DFT results

PBEsol ΔSCF on r2SCAN+rVV10 geometries run on bare CoSi2(111), ending in a Si-Co-Si trilayer, Br atom (bonded to Ti; one of 2 alike) of intact adsorbed TiBr4, coverage 0.91 per nm² (remark: its lab check passed, but had no case like this; partly dissociated, with a bond stretched by over 18%; at best metastable, as a reacted form is lower) finished: core-level Br 3d5/2 binding energy (from the Fermi level, calibrated to one measured line) = 68.65 eV
r2SCAN ΔSCF on r2SCAN+rVV10 geometries run on bare TiN (100) substrate, Br atom (in Br3Si; bonded to Si) of reacted SiBr4 (split into Br3Si (on Ti) and Br (on Ti)), adsorption density 0.86 nm⁻² (remark: its lab check passed, but had no case like this; other products may be lower; a charge-transfer final state, so the main line may lie higher) finished: core-level Br 3d5/2 binding energy (from the Fermi level, calibrated to one measured line) = 69.83 eV
PBEsol ΔSCF on HSE06 geometries run on SiO2 on Si(001), added Br atom (bonded to 1 Si at 2.20 Å; 2.7 Å into the amorphous SiO2 from the interface) at a Si dangling bond (backed by three O) with added Br (charge 0; 2.9 Å into the amorphous SiO2 from the interface) in a stack (remark: atoms' shifts narrowly missed their lab check; one small model of the interface) finished: core-level Br 3d5/2 binding energy (from the valence band maximum of Si, calibrated to one measured line) = 70.22 eV
PBEsol ΔSCF on r2SCAN+rVV10 geometries run on clean amorphous Al2O3 surface, Br atom (bonded to Al of the surface) of reacted HBr (split into Br (on Al) and H (on O)), adsorption density 0.90 nm⁻² (remark: its lab check passed, but had no case like this; one small patch, and a learned potential made the glass; other products may be lower) finished: core-level Br 3d5/2 binding energy (from the vacuum level of the adsorbate-free surface, calibrated to one measured line) = 74.63 eV